Simulation summary

Crystal  Space group  Functional  Quadrupole coupling size (Ru) [MHz]  Highest NQR line (Ru) [MHz]
IrRuNb2  P4/mmm  r²SCAN  59.7  17.9